Computed values

Crystal & Space group & Method & Remark & Enthalpy of formation [eV per atom] \\
\hline
Pd$_4$Te$_3$SeI$_8$ & Cm, #8 & r2SCAN+D3(BJ) & - & -0.43 \\
NbSn2Se3S3 & R3 & rev-vdW-DF2 & - & -0.59 \\
Au$_2$BaP$_2$ & I4/mmm, #139 & LDA & doubtful: it includes the strain energy of another functional's geometry & -0.51 \\
C$_{14}$H$_{18}$Ag$_2$Cl$_4$N$_2$ & C2/m, #12 & r2SCAN+D3(BJ) & - & -0.19 \\
Ir4Zn3In3 & P2/m & PBEsol & - & -0.03 \\
Sb$_4$TeSe$_3$Cl$_4$ & P3m1, #156 & r2SCAN+D3(BJ) & - & -0.59 \\
Y2ScTiO6 & R-3 & SevenNet-l3i5+D3(BJ) (machine-learned potential) & - & -3.37 \\
IrGe2 & C2/m & WC & doubtful: it includes the strain energy of another functional's geometry & -0.29 \\